First-principles data

tetragonal CaCo2Sb2 [I4/mmm, tetragonal], (101) facet, 11.8 Å thick layer
functional: r²SCAN
surface energy per unit area: 0.81 J m-2

monoclinic La2AlSi [P21/m, monoclinic], (100) facet, 17.5 Å thick layer
functional: DFT-LDA
remark: doubtful: it includes the strain energy of another functional's geometry
surface energy per unit area: 1.19 J m-2

BaSrPdGa [R3m], (11-20) surface, 4.4 Å film
functional: MACE-MPA-0 (machine-learned potential)
surface energy per unit area: 0.46 J m-2

hexagonal KLiS [P63/mmc, hexagonal], (11-20) facet, 10.4 Å thick layer
functional: DFT-LDA
remark: doubtful: it includes the strain energy of another functional's geometry
surface energy per unit area: 0.59 J m-2